First-principles data

compound	symmetry	case	theory	remark	substitutional energy [eV]
δ-AuSn	P6₃/mmc	point defect Ru_Au, substitution level 1/16	PBEsol	doubtful	0.59
RuCuAl3	I4mm	Fe substituting for Ru, 1 in 5	MACE-MPA-0 (machine-learned potential)	-	1.06
double perovskite Ba₂ScSbO₆	-	point defect S_O, substitution level 1/24	SevenNet-l3i5 (machine-learned potential)	-	3.84
ZrPtSe₂Te₂	P3m1	point defect Cl_Se (next to 3 Zr), substitution level 1/8	mBEEF	doubtful: it includes the strain energy of another functional's geometry	-0.56
Hf₃Zr₃In	P6₃/m	point defect Ti_Zr, substitution level 1/12	r2SCAN	-	0.26
Cu2ZnSnS4	I-42m	Pt substituting for Zn, 1 in 4	r²SCAN+rVV10	-	2.49
Hf₃Ta₂S₅Se₅	P3m1	point defect As_S (site 1 of 5), substitution level 1/15	rVV10	-	1.52
Ca₄Al₆O₁₃	I4̄3m	point defect Hg_Al, substitution level 1/12	PBEsol	-	9.40
InGa₇Te₃Se₅	P3m1	point defect Sn_Ga (site 3 of 7), substitution level 1/21	r²SCAN+D3(BJ)	-	1.51
Sc₃Fe₈Ga	Cm	point defect Pt_Fe (site 1 of 4), substitution level 1/24	HSE06	doubtful: it includes the strain energy of another functional's geometry	-2.27
BeZnSe₂	P4̄m2	point defect I_Se, substitution level 1/16	r2SCAN	-	3.03
L12 Ni₃Ge	Pm3̄m	point defect Li_Ge, substitution level 1/8	BEEF-vdW	doubtful: it includes the strain energy of another functional's geometry	1.15